When Rb$_2$CrCl$_2$Br$_2$ (I4/mmm, no. 139) (ferromagnetic (110) sheets with alternating magnetization) is calculated with GGA-PBEsol, the net magnetic moment is 0.00 μB per atom. When Cs$_2$KVCl$_6$ (Fm$\bar{3}$m, no. 225) is calculated with MS2, the net magnetic moment is 0.20 μB per atom. We ran GGA-PBEsol on BaCoF$_6$ (R$\bar{3}$m, no. 166) and found that its net magnetic moment is 0.12 μB per atom. When TaCo$_2$ (Fd$\bar{3}$m, no. 227) (-0.75% (001) biaxial strain) is calculated with r²SCAN, the net magnetic moment is 1.04 μB per atom.